{"formula": "amorphous Ga-Zn oxide (Ga:Zn = 1:1)", "case": "O atom (bonded to 2 Ga and 1 Zn; 2.88 Å from the defect) at an O vacancy holding one H (charge +1; as H on metal; the missing O was bonded to 1 Ga and 2 Zn; nearest metals Zn at 1.7 Å, Zn at 2.0 Å, Ga at 2.9 Å, Ga at 3.0 Å and Ga at 3.4 Å)", "xc": "HSE06 on r2SCAN geometries", "remark": "such values missed their lab check; a learned potential made the glass", "quadrupole coupling C_Q of ¹⁷O [MHz]": -5.01}
{"formula": "one Br atom on free-standing graphene with a four-atom hole (one C and its three neighbours)", "case": "at its landing site", "xc": "r2SCAN+rVV10", "distance from the sheet's mid-plane [Å]": 2.24, "Bader charge of Br [e]": -0.16, "magnetic moment in the PAW sphere of Br [μB]": 0.00, "shortest distance from the guest Br to the sheet's C [Å]": 2.07, "largest displacement of an atom of the sheet [Å]": 0.31, "net spin moment [μB]": 0.00}
{"formula": "hydroxylated bixbyite Y2O3(111), with 3.1 bridging OH per nm², after replacing 1.0 OH per nm² by Br", "case": "1.94 nm² cell", "xc": "HSE06//r2SCAN+rVV10", "shift of the vacuum level from the unmodified surface (against the potential deep in the slab) [eV]": 0.80}
{"formula": "wurtzite GaN", "sg": "P63mc", "case": "Fe on Ga's site next to P on N's site, in its lowest form at each charge", "xc": "DFT (r2SCAN)", "remark": "not checked against measurements", "lowest principal value of the elastic dipole (positive if it expands the crystal) (charge +1, Fermi level at the valence band top) [eV]": 8.0, "middle principal value of the elastic dipole (positive if it expands the crystal) (charge +1, Fermi level at the valence band top) [eV]": 19.9, "highest principal value of the elastic dipole (positive if it expands the crystal) (charge +1, Fermi level at the valence band top) [eV]": 19.9}
{"formula": "hydroxyl-terminated α-Al2O3(0001) at a bridging OH coverage of 15.3 nm⁻²", "case": "surface Al atom (bonded to 5 O; 1.4 Å below the adsorbate-free surface's top heavy atom) beside the adsorbed product of the step O-H* + WCl5 → O-WCl4* + HCl, adsorbed at a surface density of 0.73 × 10¹⁴ per cm²", "xc": "PBEsol ΔSCF on r2SCAN+rVV10 geometries", "remark": "its lab check passed, but had no case like this; its calibration, in a metal, may not carry over; the product may have lower forms", "core-level Al 2p3/2 binding energy (from the vacuum level of the adsorbate-free surface, calibrated to one measured line) [eV]": 77.80}
{"formula": "wet-etch step in which aqueous OH⁻ and N(CH3)4⁺ together break the Ge-Si bond of the SiGe model GeH3-SiH3", "case": "with 3 extra waters treated explicitly, 1 mol L⁻¹ preassembled etchant, direct pathway involving no adduct", "xc": "B3LYP-D4/C-PCM", "remark": "this method missed its lab check; ωB97M-V's barriers for Ge and SiGe are far above those from measured etch rates", "Gibbs energy rise at 25 °C (between the two points that set ωB97M-V's barrier) [kJ/mol]": 111.0}
{"formula": "Ni2Si", "sg": "Pnma", "case": "free-standing 0.49 nm thick (100) film, 12 atomic layers, both faces Ni-terminated and cut 0.63 Å above the next Ni layer, 300 K, current along [001]", "xc": "PBEsol on rescaled r2SCAN geometries", "remark": "not checked against measurements", "ballistic conductance per width (Fermi level shifted by -0.2 eV) [G₀/nm]": 4.68}
{"formula": "intermediate 1 in the cleavage of the Si-Si bond of Si(SiH3)(OH)2-SiH3, a cluster model of silicon, by OH⁻ in water", "case": "4 further explicit waters, etchant at 1 mol/L, associative path; at this point: adduct", "xc": "ωB97M-V/SMD//B3LYP-D4", "Si-Si Wiberg bond order (bond to the leaving group)": 0.89, "intrinsic atomic orbital charge on the central Si [e]": 1.12, "intrinsic atomic orbital charge on the leaving Si [e]": 0.27}
{"formula": "TaO(C6H4O2)(OH)3²⁻ ion in water solution", "case": "octahedral, singlet, ligand bound by 2 phenolic O; ligand, in any protonation state: catecholate", "xc": "ωB97M-V/SMD//B3LYP-D4 with no outer waters", "lowest Wiberg bond order from Ta to the ligand's phenolic O": 0.37, "highest Wiberg bond order from Ta to the ligand's phenolic O": 0.56, "Wiberg bond order from Ta to oxo": 1.58, "lowest Wiberg bond order from Ta to hydroxide": 0.66, "highest Wiberg bond order from Ta to hydroxide": 0.72}
{"formula": "SiHCl3 adsorbed on Br-precovered (7.4 nm⁻²) Si-terminated Mo3Si(110)", "case": "surface cell area 1.35 nm²", "xc": "r2SCAN+rVV10//rev-vdW-DF2", "remark": "the same calculation in rev-vdW-DF2 missed its lab check on clean surfaces", "adsorption energy (negative if bound) [eV]": -0.35}
{"formula": "phosphosilicate glass with one P to eight Si (modelled as Si32P4O74)", "case": "reaction Si-O + CH3OH → Si-OCH3 + H-O of one molecule with one Si-O bond, at one 1.63 Å bond picked for a low transition state and for a low product, with the attacked Si bonded to 4 O, and the leaving O to 2 Si at an angle of 126° to the bond", "xc": "rev-vdW-DF2 on r2SCAN+rVV10 geometries", "remark": "barely checked against measurements; the glass is a bond-switching model; probably about 0.2 eV too low, to judge by coupled cluster on molecules", "transition-state energy (relative to the free gas and the empty glass) [eV]": 0.28, "activation barrier (from the molecule's lowest state beside the bond) [eV]": 0.66}
{"formula": "amorphous In-Ga-Zn oxide (In:Ga:Zn = 4:1:1)", "case": "O atom (bonded to 4 In at 2.06 to 2.25 Å), defect-free, quenched sample 6", "xc": "DFT (r2SCAN)", "remark": "such values missed their lab check; a learned potential made the glass", "quadrupole coupling C_Q of ¹⁷O [MHz]": 2.13, "field-gradient asymmetry η": 0.37}
{"formula": "NbAl3", "sg": "I4/mmm, No. 139", "case": "D022 lattice held at a constant hydrostatic pressure of 8 GPa and strained in tension along [001], other stresses relaxed, stress and strain counted from the state at pressure", "xc": "DFT (r2SCAN)", "true tensile stress (at 1% tensile strain) [GPa]": 3.16, "true tensile stress (at 2.5% tensile strain) [GPa]": 7.72, "true tensile stress (at 5% tensile strain) [GPa]": 14.7, "true tensile stress (at 7.5% tensile strain) [GPa]": 21.0, "true tensile stress (at 10% tensile strain) [GPa]": 26.3, "true tensile stress (at 12.5% tensile strain) [GPa]": 30.8}
{"formula": "gas-phase abstraction Rh(EtCp)(CO)2 + O → Rh(cyclo[C(CHCH3)CHCHCHCH])(CO)2 + OH", "xc": "PBE0-D3(BJ)//ωB97X-D3(BJ)", "remark": "the same calculation in ωB97M-V missed its lab check on activation energies", "activation enthalpy at 298 K (from separated reactants, triplet path) [kJ/mol]": -51.3}
{"formula": "clean Cu(111) surface", "case": "N atom (bonded to 2 C and Sn; one of 2 alike) of intact adsorbed Sn(NMe2)4, adsorbed at a surface density of 0.67 × 10¹⁴ per cm²", "xc": "PBEsol ΔSCF on r2SCAN+rVV10 geometries", "remark": "not checked against measurements; partly dissociated, with a bond stretched by over 18%; at best metastable, as a reacted form is lower", "core-level N 1s binding-energy shift (relative to N bonded to 2 C and Sn in gaseous Sn(NMe2)4, after adding the adsorbate-free surface's work function) [eV]": -1.23}
{"formula": "HfZrO4", "sg": "P2_1, No. 4", "case": "lithium interstitial, ordered alloy, under the most favorable growth conditions for the defect, Δμ_Li = -0.61 eV relative to the elemental phase", "xc": "r2SCAN with HSE06 band edges + a polaron self-interaction correction", "remark": "a lower state may be missing; not checked against measurements", "formation energy with Fermi level at valence band top (charge 0) [eV]": 2.05}
{"formula": "hydroxylated m-ZrO2(-111) with 4.5 bridging OH/nm²", "case": "band of the O-H stretch of hydrogen-bonded OH bonded to two Zr (one mode per cell) at the reacting site after the step O-H* + HfCl4 → O-HfCl3* + HCl, cell area 1.3 nm²", "xc": "r2SCAN+rVV10", "remark": "such values missed their lab check in r2SCAN+rVV10; the product may have lower forms; rough for a hydrogen-bonded group", "anharmonic wavenumber (Morse estimate) [cm-1]": 3462}
{"formula": "a-GaZnO (Ga:Zn = 2:1)", "case": "O atom (bonded to 2 Ga and 1 Zn; 3.17 Å from the defect) at an O vacancy (charge 0; the missing O was bonded to 3 Ga; nearest metals Ga at 1.3 Å, Ga at 1.8 Å, Ga at 2.9 Å, Zn at 3.4 Å and Ga at 3.5 Å)", "xc": "DFT (r2SCAN)", "remark": "such values missed their lab check; a learned potential made the glass; includes a lasting rearrangement of the glass", "quadrupole coupling C_Q of ¹⁷O [MHz]": -3.77, "field-gradient asymmetry η": 0.70}
{"formula": "monoclinic Ga2O3", "case": "vacancy-nitrogen pair (V_{O}–N_{O}), O sites with 4 Ga ligands, mean bond length 2.01 Å, and 3 Ga ligands, mean bond length 1.87 Å, net spin moment 0 μB when the charge is +3 and 1 μB when it is +2", "xc": "DD-r2SCAN", "remark": "the pair isn't bound at some charges", "transition level above valence band (+3/+2) [eV]": 1.40, "transition level below conduction band (+3/+2) [eV]": 4.14}
{"formula": "bare, unpassivated amorphous InGaZnO4", "case": "surface Ga atom (bonded to 3 O, and to N of the adsorbate; 2.6 Å below the adsorbate-free surface's top heavy atom) beside the adsorbed product of the step Hf(NMe2)3* → Hf(NMe2)2* + NMe2* (earlier: Hf(NMe2)4 dissociates at its bond to NMe2), adsorbed at a surface density of 0.86 × 10¹⁴ per cm²", "xc": "PBEsol ΔSCF on r2SCAN+rVV10 geometries", "remark": "its lab check passed, but had no case like this; one small patch, and a learned potential made the glass; the product may have lower forms", "core-level Ga 2p3/2 binding-energy shift (relative to the substrate's own line) [eV]": 0.25}
{"formula": "substrate-free Hf0.5Zr0.5O2 film 6 cation layers thick, cut parallel to the (101) plane of the tetragonal P42/nmc crystal", "case": "indexed on a 3.6 × 3.6 × 5.2 Å cell, Hf and Zr in alternate planes, with 2 H2O taken up on each face, doped with 1 Ti for Hf per 45 Å² cell, dopants in the outermost cation layer at the face with the higher vacuum level before doping", "xc": "r2SCAN+rVV10", "remark": "not checked against measurements; sensitive to the arrangement of H; the k-mesh can miss a band edge", "ionisation energy (face with the higher vacuum level before doping) [eV]": 6.86, "ionisation energy (face with the lower vacuum level before doping) [eV]": 6.66, "electron affinity (face with the higher vacuum level before doping) [eV]": 3.06, "electron affinity (face with the lower vacuum level before doping) [eV]": 2.86, "calculated band gap (counting any surface states) [eV]": 3.80}
{"formula": "TiSi", "sg": "Pnma, No. 62", "case": "substitutional gallium impurity at the titanium site, rich limits from the elemental reference phases or the onset of spontaneous vacancy formation, neglecting secondary compound phases", "xc": "PBEsol on r2SCAN geometries", "remark": "not checked against measurements", "solution energy (Ti-rich, Ga from bulk Ga) [eV]": 3.57, "solution energy (Si-rich, Ga from bulk Ga) [eV]": 1.86}
{"formula": "homogeneous gas-phase protolytic reaction between Ga(C2H5)3 and PH3 producing Ga(C2H5)2(PH2) and C2H6", "xc": "r2SCAN-D4//ωB97X-D3(BJ)", "remark": "the same calculation in ωB97M-V missed its lab check on activation energies", "activation enthalpy at 298 K (from separated reactants, singlet path) [kJ/mol]": 70.0}
{"formula": "an O vacancy near the interface of Al2O3 on Ga-terminated GaAs(001)", "case": "4.7 Å into the amorphous Al2O3 from interface 2, the lower cation-terminated (001) face of GaAs against Al2O3, at a site bonded to 4 Al", "xc": "TASK", "remark": "one site in one model; a metastable level in HSE06; the same calculation in HSE06 missed its lab check", "transition level above valence band of GaAs (+1/0) [eV]": 0.65}
{"formula": "MoBr4* → MoBr3* + Br* on Mo(110) already carrying 10.7 × 10¹⁴ CO/cm²", "case": "surface cell area 1.12 nm²", "xc": "RPBE//rev-vdW-DF2", "remark": "it may split as it lands; a ligand has nearly left the adsorbed molecule; the reactant is unbound in this method, so this means little", "activation barrier from the adsorbed reactant [eV]": 0.36}
{"formula": "non-crystalline Si2N2O with 1.7 NH2, 3.4 OH and 3.4 NH terminations per nm²", "case": "C atom (in C2HF3O2; bonded to 2 O and C, and to N of the surface) of reacted CF3COOH (inserted into a surface Si-N bond), adsorbed at a surface density of 0.85 × 10¹⁴ per cm²", "xc": "PBEsol ΔSCF on r2SCAN+rVV10 geometries", "remark": "not checked against measurements; one small patch, and a learned potential made the glass; the surface is metastable, as it has a lower form; other products may be lower", "core-level C 1s binding-energy shift (relative to C bonded to 2 O and C in gaseous CF3COOH) [eV]": -1.61}
{"formula": "product complex of the gas-phase ligand exchange Ru(Me-amd)2(CO)2 + AlCl3 → Ru(Me-amd)Cl(CO)2 + Al(Me-amd)Cl2", "case": "singlet; Me-amd: N,N'-dimethylacetamidinate", "xc": "ωB97M-V//ωB97X-D3(BJ)", "remark": "not checked against measurements", "enthalpy at 298 K relative to the separated reactants [kJ/mol]": -220.2}
{"formula": "SrZrO3 perovskite (2 Bi_Sr + 1 Sr vacancy per 8 f.u.)", "case": "most favorable arrangement found, cell and ions relaxed, space group Pm, pseudo-cubic axes with a ≤ b ≤ c, monodomain fixed-strain response at 0 K", "xc": "r2SCAN+rVV10 with PBEsol's Born charges and ε∞", "remark": "not checked against measurements; the cell is polar, so this may be a frozen ferroelectric's response", "permittivity between fields of ±1 MV/cm (along a)": 46.7, "polarization induced by 1 MV/cm (along a) [μC/cm²]": 4.04, "energy density stored at 1 MV/cm (along a) [J/cm³]": 2.01}
{"formula": "Ti", "sg": "P63/mmc", "case": "free-standing 2.32 nm thick (0001) film, 10 atomic layers", "xc": "RPBE on rescaled r2SCAN geometries", "remark": "functionals differ widely on its moments", "density of states at the Fermi level [states/(eV atom)]": 1.07}
{"formula": "amorphous multicomponent oxide with In, Ga and Zn cations in a mole ratio of 2:3:1", "case": "Ga atom (bonded to 4 O; 3.50 Å from the defect) at an O vacancy holding two H (charge +2; as one H on metal and a hydroxyl; the missing O was bonded to 1 In and 2 Ga; nearest metals Ga at 1.9 Å, In at 2.1 Å, Ga at 2.5 Å, In at 3.1 Å and Ga at 3.5 Å)", "xc": "DFT (r2SCAN)", "remark": "such values missed their lab check; a learned potential made the glass", "quadrupole coupling C_Q of ⁷¹Ga [MHz]": -17.5, "field-gradient asymmetry η": 0.67}
{"formula": "CaF2 surface with (111) orientation", "case": "reaction Ca(NMe2)* + F* → Ca vacancy + CaF(NMe2)(g) at a top Ca atom (originally bonded to 7 F), 1.52 nm² surface cell", "xc": "rev-vdW-DF2//r2SCAN+rVV10", "remark": "not checked against measurements", "desorption energy of the etch product [eV]": 5.35}
{"formula": "hydroxylated h-La2O3(0001) (10.0 OH nm⁻²)", "case": "band of the symmetric La-O stretch of OH bonded to Hf and two La (one mode per cell) at the reacting site after the step O-H* + O-HfCl3* → (O)2HfCl2* + HCl (earlier: HfCl4 binds at O-H and loses Cl as HCl), cell area 1.2 nm²", "xc": "DFT-PBEsol", "remark": "not checked against measurements; one of several forms of this termination; the product may have lower forms; less sure, as it couples to atoms that were held; rough, from few k-points", "infrared intensity (per cell, summed over both in-plane directions) [km/mol]": 110}